{"compound": "β-germanium nitride(0001) surface", "space_group": "P63/m", "system": "7.8 Å thick", "method": "HSE06@PBE", "ionisation energy [eV]": 6.8}